Computed values

Within DFT-r2SCAN, Ca3Ru2NiO9 (space group Cmcm) is found to have a calculated gap between occupied and unoccupied bands at the sampled k-points (may overestimate the band gap, reported as 0 below 0.1 eV) of 0.89 eV.

Sr2Co4AsSb3 (space group Amm2) was studied in DFT-PBE, where its calculated gap between occupied and unoccupied bands at the sampled k-points (may overestimate the band gap, reported as 0 below 0.1 eV) equals 0.00 eV.